First-principles data

| Formula | System | Method | Remark | Thermodynamic charge-state transition energy (0/-1) from the valence band top of Al0.25Ga0.75N [eV] |
|---|---|---|---|---|
| N(Si)2 dangling-bond defect near the interfaces of Si3N4 with the polar faces of Al0.25Ga0.75N | 2.8 Å on the a-Si3N4 side of interface 1, Al0.25Ga0.75N(0001) metal face | TASK | one site in one model; the glass itself may hold the carrier; the same calculation in HSE06 missed its lab check | 0.96 |
| H interstitial defect near the Al2O3–Al0.25Ga0.75N(0001) interface | Ga-face (0001) Al0.25Ga0.75N/amorphous Al2O3 interface 1, 4.8 Å on the a-Al2O3 side, bonded to 1 O in charge state +1, to 1 Al in charge state -1 | r2SCAN meta-GGA | one site in one model; a metastable level in HSE06; the H stays a proton, with its electrons on the stack's own atoms; the same calculation in HSE06 missed its lab check | 1.24 |